Task: estimate the DFT (r2SCAN) result for the (101) surface of Ba2TaO4 (space group I4/mmm) (ending in half a plane of O over Ba).
Answer: work function 1.7 eV

Q: What does DFT (r2SCAN) give for Ga$_{10}$La$_{2}$Pd(116) surface (space group I4/mmm, No. 139) (Ga termination above 3 Ga)?
A: The work function is 4.2 eV.

Task: estimate the DFT (r2SCAN) result for InZr(101) surface (space group P4/mmm, No. 123) (InZr termination above InZr).
Answer: work function 4.2 eV

Task: estimate the r2SCAN+rVV10 result for Bi$_{4}$O$_{3}$Sr$_{10}$(101) surface (space group I4/mmm, No. 139) (a half layer of SrO termination above Sr, SrO and Sr).
Answer: work function 2.8 eV